1. LaPtAuSi2 in P4/nmm: r2SCAN+SOC density of states N(E) averaged over approximately E$_{F}$ ± 0.2 eV 0.306 states/eV per atom
2. Cu$_{2}$SiTe$_{4}$ in No. 121, neutral silicon vacancy, 35-atom cell, from the pure elements: SevenNet-0 (machine-learned potential) formation enthalpy 0.63 eV
3. intermetallic V$_{2}$Fe$_{3}$Al in No. 123: DFT-PBEsol (remark: without LO-TO splitting) highest Γ-point phonon frequency 389 cm⁻¹
4. intermetallic TiCoNiCu in No. 99: PET-OMat-S (machine-learned potential) (remark: without LO-TO splitting) highest Γ-point phonon frequency 275 cm⁻¹
5. Co8Al in I4/mmm, (110) surface, 10.5 Å film: DFT (r2SCAN) density of states N(E) averaged over approximately E$_{F}$ ± 0.2 eV 0.628 states/eV per atom, spin polarisation of the electronic states near the Fermi level -48.99 %, largest single-site spin moment (m$_{max}$) 1.937 μ_B
6. yttrium nickel telluride Y$_{2}$Ni$_{2}$Te in No. 187: hybrid DFT (HSE06) density of states N(E) averaged over approximately E$_{F}$ ± 0.2 eV 0.715 states/eV per atom
7. intermetallic CoPd$_{2}$Al$_{3}$ in No. 123, ruthenium-on-cobalt substitution, 1 in 4: DFT (r2SCAN) (remark: doubtful) net spin magnetic moment per cell 1.215 μ_B
8. In4GaP4As in Imm2, (100) surface, 4.1 Å film: hybrid DFT (HSE06) EA 3.63 eV